DFT results

lanthanum yttrium oxide (LaYO3) in Cm
functional: HSE06
calculated minimum vertical gap between the valence and conduction bands: 5.16 eV
calculated SOC-corrected band gap: 4.88 eV

Mn2BN in P63/mmc
functional: r²SCAN
formation energy from the elements: -0.24 eV atom⁻¹

NbTiYCaO6 in Cc, double counting: fixed, bands: pbesol, kelvin: 600
functional: PBEsol+DMFT at 600 K with a fixed double counting, paramagnetic
DMFT spectral gap in the paramagnetic state: 0.0 eV
DMFT mass enhancement 1/Z: 1.94
coefficient of the T-linear electronic heat capacity per formula unit in DMFT: 31.0 mJ/(mol K²)
largest PM-state long-lived site magnetic moment along one axis calculated with DMFT: 0.61 μ_B
maximum instantaneous local moment along a single axis (DMFT): 1.57 μ_B

NiBTe3 in R-3
functional: r2SCAN+rVV10
magnetization M: 0.00 μ_B/atom

Ga2BeTe2 in P3m1
functional: r2SCAN+rVV10
ρ_calc: 5.31 g cm⁻³
signed distance to the hull of all other phases (positive above): 37 meV/atom
atomization energy per atom: 3.31 eV atom⁻¹
N(EF): 0.10 per eV per atom

Hg3BiSe4I in P6_3mc
functional: r²SCAN
electronic contribution to the dielectric constant from r2SCAN: 8.08

SiSeF8 in F-43m
functional: r2SCAN+rVV10
ρ_calc: 2.98 g cm⁻³
signed distance to the hull of all other phases (positive above): 205 meV/atom
atomization energy per atom: 3.87 eV atom⁻¹

Be6Os3Fe8Y2 in R-3m
functional: r²SCAN
bulk modulus B0: 140 GPa

CuCsTe4 in P2_13
functional: r2SCAN+rVV10
formation energy from the elements: -0.32 eV atom⁻¹

NbKSe2(0001) slab in P6_3/mmc, different surface termination
functional: r²SCAN
remark: may be polar
surface energy: 0.96 J m-2

RuRaO4 in I4_1/amd
functional: r²SCAN
largest local moment: 0.79 μ_B
magnetization: 0.00 T
energy advantage of parallel spin alignment over the best alternative arrangement: -17 meV per magnetic atom

LiCa3OsO6 in R-3c
functional: r²SCAN
magnetization M: 0.00 μ_B/atom